Task: estimate the PBEsol result for tetragonal AlBN2 (space group #115).
Answer: static permittivity 9.7